alpha-quartz SiO$_2$, gallium atom occupying a silicon lattice site neighboring copper in an interstitial position, charge +1, spin 1/2, about C1 symmetry, nucleus: O with 2 Si at 1.63 to 1.66 Å and 1 Cu at 2.37 Å, 2.37 Å from the atom with the most spin
functional: DD-PBE0 on HSE06 geometries
a$_{iso}$(¹⁷O): -10.2 MHz
¹⁷O dipolar hyperfine coupling T (A∥ = a$_{iso}$ + 2T): -3.10 MHz
eQV_zz/h at the ¹⁷O nucleus: -5.00 MHz
spin density integrated over the atom's Voronoi cell: 0.013 electrons

rutile SnO$_2$ (P4$_2$/mnm, no. 136), gold atom occupying a tin lattice site, charge 0, spin 1/2, about C2h symmetry, nucleus: O with 1 Au at 2.03 Å and 2 Sn at 2.07 to 2.10 Å, 2.03 Å from the atom with the most spin, mean of 2 alike
functional: DD-PBE0 on HSE06 geometries
a$_{iso}$(¹⁷O): -16.4 MHz
¹⁷O dipolar hyperfine coupling T (A∥ = a$_{iso}$ + 2T): -5.57 MHz
eQV_zz/h at the ¹⁷O nucleus: 9.29 MHz
spin density integrated over the atom's Voronoi cell: 0.030 electrons

HfZrO4 (Pc), Ga on Hf's site next to N on O's site, polar orthorhombic phase, Hf and Zr in alternate (001) planes, charge +3, spin 1/2, on the O site with 1 Hf and 2 Zr at a mean 2.11 Å, about C1 symmetry, nucleus: O with 1 Ga at 1.88 Å, 2 Zr at 2.17 to 2.27 Å and 1 Hf at 2.25 Å, 2.83 Å from the atom with the most spin
functional: PBEsol on HSE06 geometries
a$_{iso}$(¹⁷O): -2.57 MHz
¹⁷O dipolar hyperfine coupling T (A∥ = a$_{iso}$ + 2T): -2.41 MHz
eQV_zz/h at the ¹⁷O nucleus: -2.21 MHz
spin density integrated over the atom's Voronoi cell: 0.014 electrons

monoclinic ZrO$_2$ (P2$_1$/c, no. 14), nitrogen atom occupying an oxygen lattice site neighboring a titanium atom occupying a zirconium lattice site, charge 0, spin 1/2, on the O site with 3 Zr at a mean 2.09 Å, about C1 symmetry, nucleus: O with 3 Zr at 2.14 to 2.23 Å and 1 Ti at 2.35 Å, 2.91 Å from the atom with the most spin
functional: PBEsol on HSE06 geometries
remark: this charge is never the stable one
a$_{iso}$(¹⁷O): -6.62 MHz
¹⁷O dipolar hyperfine coupling T (A∥ = a$_{iso}$ + 2T): -3.53 MHz
eQV_zz/h at the ¹⁷O nucleus: -1.37 MHz
spin density integrated over the atom's Voronoi cell: 0.023 electrons

monoclinic HfO2 (P21/c), Sr on Hf's site next to Zr on Hf's site, charge -1, spin 1/2, about C1 symmetry, nucleus: O with 2 Hf at 2.03 to 2.10 Å, 1 O at 2.09 Å and 1 Sr at 2.37 Å, with the most spin
functional: r²SCAN on HSE06 geometries
remark: in a test radical the isotropic part was over 25% off the all-electron value
a$_{iso}$(¹⁷O): -81.8 MHz
¹⁷O dipolar hyperfine coupling T (A∥ = a$_{iso}$ + 2T): -87.4 MHz

sapphire (Al$_2$O$_3$), iridium atom occupying an aluminum lattice site, charge -1, spin 1/2, about C1 symmetry, nucleus: O with 3 Al at 1.82 to 2.01 Å and 1 Ir at 2.08 Å, 2.08 Å from the atom with the most spin
functional: DD-PBE0 on HSE06 geometries
a$_{iso}$(¹⁷O): -9.37 MHz
¹⁷O dipolar hyperfine coupling T (A∥ = a$_{iso}$ + 2T): -1.84 MHz
eQV_zz/h at the ¹⁷O nucleus: 2.99 MHz
spin density integrated over the atom's Voronoi cell: 0.006 electrons

cubic Y$_2$O$_3$, zirconium atom occupying an yttrium lattice site neighboring a zirconium atom occupying an yttrium lattice site, charge -1, spin 1/2, on the Y site with 6 O at a mean 2.28 Å and the Y site with 6 O at a mean 2.28 Å, about C1 symmetry, nucleus: O with 1 Zr at 2.17 Å and 3 Y at 2.26 to 2.31 Å, 2.17 Å from the atom with the most spin
functional: PBEsol on HSE06 geometries
a$_{iso}$(¹⁷O): -5.39 MHz
¹⁷O dipolar hyperfine coupling T (A∥ = a$_{iso}$ + 2T): -3.11 MHz
eQV_zz/h at the ¹⁷O nucleus: -0.92 MHz
spin density integrated over the atom's Voronoi cell: 0.053 electrons

magnesium oxide MgO, fluorine atom occupying an oxygen lattice site neighboring a vacancy on the magnesium sublattice, charge 0, spin 1/2, about C4v symmetry, nucleus: O with 5 Mg at 2.01 to 2.06 Å, 3.06 Å from the atom with the most spin, mean of 4 alike
functional: DD-PBE0 on HSE06 geometries
remark: HSE06, which gave the structure, may spread the hole too far
a$_{iso}$(¹⁷O): -2.76 MHz
¹⁷O dipolar hyperfine coupling T (A∥ = a$_{iso}$ + 2T): -3.42 MHz
eQV_zz/h at the ¹⁷O nucleus: 1.06 MHz
spin density integrated over the atom's Voronoi cell: 0.018 electrons